Calculated properties

formula  space group  case  theory  displacement of O off the lattice site (the lower of its 2 distinct values) [Å]  displacement of O off the lattice site (the higher of its 2 distinct values) [Å]
iridium (Ir)  Fm-3m  pair of oxygen atoms substituting for iridium in off-center positions, 108-site supercell, 2.41 Å apart, on lattice sites 2.72 Å apart, sharing no host neighbours, one O beside 2 Ir, one O beside 3 Ir  r²SCAN  1.21  1.45